compound, space group, functional, result
columbite calcium metaniobate(310) surface, -, r²SCAN, specific surface energy 1.08 J/m^2
orthorhombic O6 Sc4 Sr1, Cmcm, "r2SCAN, for the best-conducting or the mean polarisation", lowest plasmon energy for the most conductive or the average polarisation 2.28 eV